Calculated properties

double perovskite TaBa$_2$ScO$_6$ (Fm$\bar{3}$m, cubic), P4/mmm order with 100% unlike pairs by MACE-MPA-0 (machine-learned potential) → energy relative to the Pmm2 ordering -62.09 meV/atom
MoSnS$_4$ (P3m1, trigonal) by vdW-DF-C09 → N(E) within ~0.2 eV of E$_F$ 0.221 states/eV per atom